{"compound": "Pd2 Sc1 Zn1", "space_group": "Fm-3m, No. 225", "method": "r²SCAN", "volume per atom [Å^3/atom]": 15.8}